Calculated properties

We ran r2SCAN on a F–In defect pair (Fᵢ–In_Ga) in hexagonal GaN (in the q = -1 charge state) and found that its net Bader charge of one gallium atom located 3.2 Å from the centre of the defect is 1.69 e, its N Bader charge averaged over 2 atoms located 3.5 Å from the center of the defect is -1.62 e and its net Bader charge of one gallium atom located 3.9 Å from the centre of the defect is 1.61 e.

We ran r2SCAN on a vacancy–Te defect pair (V_P–Te_P) in zinc blende GaP (charge 0, atom: Ga with 2 P at 2.40 Å, 1 Ga at 2.61 Å and 1 Te at 2.99 Å, 1.9 Å from the defect) and found that its ground-state Bader charge of Ga is 0.50 e and its Bader charge difference Δq of Ga (defective minus pristine crystal) is -0.30 e.